{"compound": "KRbZnSe2", "space_group": "Ima2, orthorhombic", "method": "r2SCAN0+SOC", "excess enthalpy over a mechanical mixture of Ibam K2ZnSe2 and Ibam Rb2ZnSe2 [meV atom⁻¹]": 4.177}